{"formula": "attack of HF and H3O⁺ on the Si-O bond of the phosphosilicate-glass model cluster Si(OH)3-OPO(OH)2 in water, cleaving that bond", "case": "1 M pre-complexed etchant, +3 explicit H2O, associative route", "xc": "ωB97M-V/C-PCM//B3LYP-D4", "remark": "this method missed its lab check", "Gibbs free energy of the second intermediate (adduct) relative to the separated reactants at 25 °C [kJ/mol]": -17.8}
{"formula": "the aqueous cleavage of the Si-N bond of Si(NH2)(OH)2-NH2 (a cluster model of silicon nitride) by H3PO4", "case": "3 further explicit waters, etchant at 1 mol/L, associative path", "xc": "r2SCAN-D4/SMD//B3LYP-D4", "remark": "this method missed its lab check", "Gibbs free energy of the second intermediate (adduct) relative to the separated reactants at 25 °C [kJ/mol]": -28.3, "Gibbs energy ΔG at 25 °C of the third intermediate (an adduct) referenced to infinitely separated reactants [kJ/mol]": -77.3}